Q: What does rev-vdW-DF2 give for MoCp(CO)2 adsorbed on Mo(321)?
A: The shortest Mo-Mo bond length at the adsorbate/surface interface is 2.79 Å, the d(C_ads–Mo_surf), shortest is 2.12 Å, the d(O_ads–Mo_surf), shortest is 2.12 Å, the largest Mo-C bond length inside the adsorbate is 2.35 Å, the length of the longest C-C bond within the adsorbed species is 1.44 Å and the largest C-O bond length inside the adsorbate is 1.40 Å.